When dicobalt boride (Co<sub>2</sub>B) (I4/mcm) is calculated with revPBE+D3, the energy of formation is -0.3 eV per atom.